First-principles data

In2AlB3P6 (space group P-6) was studied in r²SCAN+rVV10 (remark: doubtful), where its D(E) averaged from about 0.4 eV below to about 0.4 eV above E_F equals 0.061 states/eV per atom.
Within DFT (PBEsol), W3MoTe8 (space group Pm) (biaxially strained by +1% in the (001) plane) is found to have a D(E) averaged from about 0.4 eV below to about 0.4 eV above E_F of 0.322 states/eV per atom.
Within GFN1-xTB (tight binding), NbW3S7Se (space group Cm) (ε_[100] = -2%, uniaxial) is found to have a D(E) averaged from about 0.4 eV below to about 0.4 eV above E_F of 0.323 states/eV per atom, an energy difference ΔE with respect to the unstrained lattice of 1.607 meV per atom and a uniaxial normal stress (compression negative) of -1.480 GPa.
CsKWF6 (space group P4/nmm) was studied in DFT-LDA (remark: doubtful), where its D(E) averaged from about 0.4 eV below to about 0.4 eV above E_F equals 0.842 states/eV per atom.
Within DFT (PBEsol), VW7N8 (space group P3m1) (ε_[0001] = +1.5%, uniaxial) is found to have a D(E) averaged from about 0.4 eV below to about 0.4 eV above E_F of 0.438 states/eV per atom, an energy difference ΔE with respect to the unstrained lattice of 4.274 meV per atom and a uniaxial normal stress (compression negative) of 9.330 GPa.
Within r2SCAN meta-GGA, β-pyrochlore CsOs2O6 (biaxially strained by +3% in the (001) plane) is found to have a D(E) averaged from about 0.4 eV below to about 0.4 eV above E_F of 0.636 states/eV per atom, an energy difference ΔE with respect to the unstrained lattice of 20.22 meV per atom and a mean biaxial stress (tension positive) of 7.270 GPa.
Within DFT (PBEsol), Sr2HfRuO6 (space group P4/mbm) is found to have a D(E) averaged from about 0.4 eV below to about 0.4 eV above E_F of 0.283 states/eV per atom, a spin polarization near the Fermi level of -35.26 % and a maximum local spin moment of 1.029 μ_B.
Within TPSS, MgPbPt6O8 (space group Pm-3) (remark: doubtful) is found to have a D(E) averaged from about 0.4 eV below to about 0.4 eV above E_F of 0.243 states/eV per atom.
Pb2SnNb3O9 (space group P-3m1) was studied in DFT (PBEsol), where its D(E) averaged from about 0.4 eV below to about 0.4 eV above E_F equals 0.357 states/eV per atom.
Within DFT (PBEsol), Ta2NbCo9 (space group P-3m1) (ε_[11-20] = +1.5%, uniaxial) is found to have a D(E) averaged from about 0.4 eV below to about 0.4 eV above E_F of 1.098 states/eV per atom, an energy difference ΔE with respect to the unstrained lattice of 3.002 meV per atom and a uniaxial normal stress (compression negative) of 5.535 GPa.
Within SCAN, Re2MoO9 (space group P-3m1) is found to have a D(E) averaged from about 0.4 eV below to about 0.4 eV above E_F of 0.181 states/eV per atom.
VSnS3Se (space group P21/m) (+1.5% uniaxial strain along [001], other dimensions held) was studied in PBE+D3(BJ), where its D(E) averaged from about 0.4 eV below to about 0.4 eV above E_F equals 0.574 states/eV per atom, its spin polarization near the Fermi level equals 47.77 %, its maximum local spin moment equals 0.827 μ_B, its energy difference ΔE with respect to the unstrained lattice equals 0.486 meV per atom and its uniaxial normal stress (compression negative) equals 0.462 GPa.
spinel-type Fe2AlO4 was studied in DFT (PBE), where its D(E) averaged from about 0.4 eV below to about 0.4 eV above E_F equals 0.377 states/eV per atom, its spin polarization near the Fermi level equals -91.24 % and its maximum local spin moment equals 3.979 μ_B.
Within DFT (PBEsol), Pt2AgCuAl12 (space group P3m1) (at 20 GPa) is found to have a D(E) averaged from about 0.4 eV below to about 0.4 eV above E_F of 0.323 states/eV per atom.
BiSbTe4 (space group C2/m) was studied in vdW-DF-C09, where its D(E) averaged from about 0.4 eV below to about 0.4 eV above E_F equals 0.567 states/eV per atom.
MnCoNi2 (space group Pmmm) (-0.5% uniaxial strain along [100]) was studied in DFT (PBEsol), where its D(E) averaged from about 0.4 eV below to about 0.4 eV above E_F equals 1.275 states/eV per atom, its maximum local spin moment equals 2.714 μ_B, its energy difference ΔE with respect to the unstrained lattice equals 0.264 meV per atom and its uniaxial normal stress (compression negative) equals -1.461 GPa.
Within r2SCAN meta-GGA, MnFe2Pd4Ni5 (space group Pmm2) (+2% biaxial strain in the (001) plane, other dimensions held) is found to have a D(E) averaged from about 0.4 eV below to about 0.4 eV above E_F of 0.573 states/eV per atom, a spin polarization near the Fermi level of -50.12 % and a maximum local spin moment of 3.846 μ_B.
Al3S4 (space group Fd-3m) (+1.12% shear deformation between [001] and [110]) was studied in DFT (PBE), where its D(E) averaged from about 0.4 eV below to about 0.4 eV above E_F equals 0.235 states/eV per atom.
Within r2SCAN meta-GGA, MnTa2NbO8 (space group Imm2) (remark: not the ground state) is found to have a D(E) averaged from about 0.4 eV below to about 0.4 eV above E_F of 0.150 states/eV per atom, a spin polarization near the Fermi level of -60.03 % and a maximum local spin moment of 3.913 μ_B.
NbW3S8 (space group Pmm2) (+2.4% strain along the [001] axis, no transverse cell relaxation) was studied in GFN1-xTB (tight binding), where its D(E) averaged from about 0.4 eV below to about 0.4 eV above E_F equals 0.312 states/eV per atom, its energy difference ΔE with respect to the unstrained lattice equals 5.198 meV per atom and its uniaxial normal stress (compression negative) equals 3.877 GPa.
Within WC, W5N6 (space group P63/mcm) is found to have a D(E) averaged from about 0.4 eV below to about 0.4 eV above E_F of 0.159 states/eV per atom.
Within rev-vdW-DF2, PbSi3C3Sn (space group P3m1) (ε_[11-20] = -1.5%, uniaxial) (remark: doubtful: the cells may differ in a second way, such as a distortion that only some of them made, so their differences needn't come from the stated change) is found to have a D(E) averaged from about 0.4 eV below to about 0.4 eV above E_F of 0.197 states/eV per atom and an energy difference ΔE with respect to the unstrained lattice of -2.125 meV per atom.
Si5GeSb8 (space group Pm) was studied in SCAN (remark: doubtful), where its D(E) averaged from about 0.4 eV below to about 0.4 eV above E_F equals 0.282 states/eV per atom.
V2S3Se (space group P-6m2) (15% unlike-species pairs, P-6m2 ordering) was studied in DFT-LDA, where its D(E) averaged from about 0.4 eV below to about 0.4 eV above E_F equals 0.665 states/eV per atom, its spin polarization near the Fermi level equals -9.19 % and its maximum local spin moment equals 0.604 μ_B.
Within DFT (PBE), LaRu4P12 (space group Im-3) (-1.5% biaxial strain in the (001) plane) is found to have a D(E) averaged from about 0.4 eV below to about 0.4 eV above E_F of 0.176 states/eV per atom, an energy difference ΔE with respect to the unstrained lattice of 7.390 meV per atom and a mean biaxial stress (tension positive) of -5.174 GPa.
Ag5Pb2O6 (space group P-31m) was studied in DFT (PBE), where its D(E) averaged from about 0.4 eV below to about 0.4 eV above E_F equals 0.115 states/eV per atom.
Within r2SCAN meta-GGA, Co3TlN (space group Pm-3m) (magnetic ordering: ferromagnetic) is found to have a D(E) averaged from about 0.4 eV below to about 0.4 eV above E_F of 0.494 states/eV per atom, a spin polarization near the Fermi level of -45.88 % and a maximum local spin moment of 1.167 μ_B.
klockmannite CuSe (+2% strain along the [0001] axis, no transverse cell relaxation) was studied in DFT (PBEsol), where its D(E) averaged from about 0.4 eV below to about 0.4 eV above E_F equals 0.328 states/eV per atom, its energy difference ΔE with respect to the unstrained lattice equals 3.125 meV per atom and its uniaxial normal stress (compression negative) equals 2.605 GPa.
Within DFT (PBEsol), IrAl5 (space group R-3c) (at the lattice parameters of CoAl5) is found to have a D(E) averaged from about 0.4 eV below to about 0.4 eV above E_F of 0.425 states/eV per atom.
Ti3MoS8 (space group P-6m2) was studied in DFT-LDA (remark: doubtful), where its D(E) averaged from about 0.4 eV below to about 0.4 eV above E_F equals 0.294 states/eV per atom.
Ta5P6 (space group P63/mcm) was studied in DFT-LDA, where its D(E) averaged from about 0.4 eV below to about 0.4 eV above E_F equals 0.424 states/eV per atom.
Within DFT (PBEsol), Mo4GaSe8 (space group F-43m) (biaxially strained by +1.6% in the (001) plane, cell otherwise fixed) (remark: doubtful) is found to have a D(E) averaged from about 0.4 eV below to about 0.4 eV above E_F of 0.380 states/eV per atom.